{"compound": "HfPt2ScSr (100)", "space_group": "I-4m2", "system": "slab thickness = 9.1 Å", "method": "optB86b-vdW", "workfunction [eV]": 3.60}